Crystal & Symmetry & Case & Functional & Remark & Result \\
\hline
indium manganese fluoride InMnF3 & C2/m, monoclinic & (1 0 0) face, thickness t = 21.6 Å & DFT (r2SCAN) & not the ground state & IP 4.7 eV \\
SC16 AsGa & Pa-3, cubic & Pb-on-Ga substitution (Pb_Ga), 1/16 substitution & DFT (LDA) & - & calculated energy gap between occupied and unoccupied states 0.000 eV \\
ordered Cs0.5K0.5S & P-62m, hexagonal & - & TPSS & doubtful: it includes the strain energy of another functional's geometry & energy relative to the composition-weighted average of KS and CsS in their P-62m forms 9.247 meV per atom \\
scandium zinc oxide Sc2Zn2O5 & P-3m1, trigonal & - & DFT (r2SCAN) & - & electron effective mass 0.48 mₑ \\
NSiTi2 & P63/mmc, hexagonal & neutral Ti vacancy (V_Ti), pure-element reservoirs, 32-atom supercell & hybrid DFT (HSE06) & doubtful: it includes the strain energy of another functional's geometry & defect formation enthalpy ΔHf 3.1 eV \\
LaRhPF & P4/nmm & (100) surface, 5.8 Å film & hybrid DFT (HSE06) & doubtful: it includes the strain energy of another functional's geometry & E_surf 1.2 J/m^2 \\
ScAu2Al & Fm-3m & (110) surface, 4.6 Å film & r2SCAN+D3(BJ) & - & work function Φ 4.1 eV \\
delafossite CuAlO2 & R-3m & Bi substituting for Cu, 1 in 13 & r2SCAN+D3(BJ) & doubtful: it includes the strain energy of another functional's geometry & ΔE_sub 1.8 eV \\